Computed values

- epi-Si0.5Ge0.5 on (001) Si with no strain relaxation, Ge atom (bonded to 2 Si at 2.38 Å and 2 Ge at 2.42 to 2.44 Å; 4.4 Å from the defect's centre; 0.7 Å into the Si0.5Ge0.5 from the interface) at interstitial H (charge -1; 0.5 Å into the Si from the interface) in a stack: HSE06 ΔSCF (remark: atoms' shifts narrowly missed their lab check; one small model of the interface) Ge 2p core-level shift relative to the same atom in the defect-free structure -0.24 eV
- Ge, F-vacancy pair (F(i)–V(Ge)), at the measured lattice, charge -3, atom: Ge with 4 Ge at 2.47 to 3.07 Å and 1 F at 2.67 Å, 2.0 Å from the defect: HSE06 ΔSCF on r2SCAN geometries (remark: such values missed their lab check; one k-point can split like atoms by about 0.3 eV) Ge 2p core-electron binding energy shift (ΔCEBE) relative to the pristine lattice -1.29 eV